{"formula": "Mo3Sn(0001)", "sg": "P63/mmc", "case": "4.7 Å film", "xc": "DFT-PBE", "E_vac − EF [eV]": 4.65}
{"formula": "C2GeSi3(100)", "sg": "I-4m2", "case": "9.8 Å film", "xc": "DFT-PBEsol", "E_vac − EF [eV]": 4.54}
{"formula": "L12 Ag3Mg(111)", "case": "4.7 Å film", "xc": "DFT (LDA)", "E_vac − EF [eV]": 4.72}
{"formula": "Ti", "case": "(111) film, about 14 Å thick", "xc": "DFT-PBE", "E_vac − EF [eV]": 4.48}
{"formula": "Co2HfSi2W(010)", "sg": "Pmc21", "case": "7.1 Å film", "xc": "DFT-PBE", "E_vac − EF [eV]": 3.90}
{"formula": "Ca4PSbO", "sg": "I4mm", "case": "(100) surface, 6.8 Å film", "xc": "DFT (LDA)", "E_vac − EF [eV]": 3.01}
{"formula": "CaSb2(100)", "sg": "Cmcm", "case": "6.8 Å film", "xc": "DFT-PBE", "E_vac − EF [eV]": 3.75}
{"formula": "Ru2FeSn", "sg": "Fm-3m", "case": "(110) surface, 4.3 Å film", "xc": "DFT-PBEsol", "E_vac − EF [eV]": 4.67}
{"formula": "AgCo(10-10)", "sg": "R-3m", "case": "6.3 Å film", "xc": "DFT-r2SCAN", "E_vac − EF [eV]": 4.46}
{"formula": "NiClI", "sg": "R3m", "case": "sheet, 1 layer", "xc": "DFT (LDA)", "remark": "doubtful", "E_vac − EF [eV]": 5.95}
{"formula": "rock-salt CZr(001)", "sg": "Fm-3m", "case": "14.1 Å film", "xc": "DFT-r2SCAN", "E_vac − EF [eV]": 4.07, "observed": "CZr (Fm-3m): work function = 3.8 eV"}
{"formula": "TaW(010)", "sg": "Cmme", "case": "11.5 Å film", "xc": "DFT-r2SCAN", "E_vac − EF [eV]": 4.93}
{"formula": "ReW3(0001)", "sg": "R-3m", "case": "4.5 Å film", "xc": "DFT-r2SCAN", "E_vac − EF [eV]": 4.09}
{"formula": "Ge3Pb(11-20)", "sg": "P3m1", "case": "10.5 Å film", "xc": "DFT-PBE", "E_vac − EF [eV]": 4.26}
{"formula": "L10 CuNi(110)", "case": "5.2 Å film", "xc": "DFT-PBE", "E_vac − EF [eV]": 4.93}
{"formula": "SiC", "sg": "P63/mmc", "case": "(10-10) surface, 4.9 Å film", "xc": "DFT-PBEsol", "E_vac − EF [eV]": 5.85, "observed": "SiC (4H, P63mc): work function = 4.5 eV"}